CuAuCo in P3m1 (+3% (11-20) biaxial strain, out-of-plane dimension fixed) was studied in PBEsol, where its density of states within about 0.2 eV of the Fermi level equals 1.002 states/eV per atom, its mean Fermi velocity equals 3.315 10⁵ m/s, its spin polarisation near the Fermi level equals -68.72 %, its largest spin moment on one atom equals 1.800 μB, its energy relative to the unstrained cell equals 26.77 meV/atom and its mean in-plane stress, positive in tension equals 9.793 GPa.
SrCa2Tl2As4 in C2/m (on the lattice of SrCa2In2As4) was studied in PBEsol, where its density of states within about 0.2 eV of the Fermi level equals 0.082 states/eV per atom.
AlZr2Sc in I4/mmm was studied in r2SCAN, where its density of states within about 0.2 eV of the Fermi level equals 1.083 states/eV per atom, its mean Fermi velocity equals 3.331 10⁵ m/s, its Drude plasma energy (mean over directions) equals 4.330 eV, its Drude plasma energy (in the basal plane) equals 4.775 eV, its Drude plasma energy (along c) equals 3.263 eV and its resistivity times mean free path, ρλ (mean over directions) equals 9.981 10⁻¹⁶ Ω m².
Ga4N2PAs in R3m was studied in HISS, where its density of states within about 0.2 eV of the Fermi level equals 0.046 states/eV per atom.
Within AM05, PtPd3Mn4 in P4/mmm (remark: not the ground state) is found to have a density of states within about 0.2 eV of the Fermi level of 0.431 states/eV per atom and a largest spin moment on one atom of 3.905 μB.
Pt8Co in I4/mmm (+1.5% (001) biaxial strain, out-of-plane dimension fixed) was studied in LDA, where its density of states within about 0.2 eV of the Fermi level equals 1.536 states/eV per atom, its spin polarisation near the Fermi level equals -36.22 % and its largest spin moment on one atom equals 2.100 μB.
hafnium ditelluride in P63mc (at a pressure of 1.5 GPa) was studied in rVV10, where its density of states within about 0.2 eV of the Fermi level equals 0.299 states/eV per atom.
Within WC, Ni2PtPdGeSi in P4mm is found to have a density of states within about 0.2 eV of the Fermi level of 0.177 states/eV per atom.
Eu2O2Se in P-3m1 (-1% uniaxial deformation along [11-20]) was studied in PBEsol+SOC, where its density of states within about 0.2 eV of the Fermi level equals 1.796 states/eV per atom, its largest spin moment on one atom equals 6.059 μB and its largest orbital moment on one atom, in size equals 0.950 μB.
Within LDA, Sn4Ni3 in C2/m (under +3.6% shear between [010] and [100]) is found to have a density of states within about 0.2 eV of the Fermi level of 0.400 states/eV per atom, an energy relative to the unstrained cell of 3.889 meV/atom and a shear stress of 2.025 GPa.
Within LDA, RuW3NbC5 in P3m1 is found to have a density of states within about 0.2 eV of the Fermi level of 0.279 states/eV per atom.
Within SCAN+rVV10, VMoSe2Te2 in P3m1 is found to have a density of states within about 0.2 eV of the Fermi level of 0.142 states/eV per atom, a spin polarisation near the Fermi level of -15.21 % and a largest spin moment on one atom of 1.109 μB.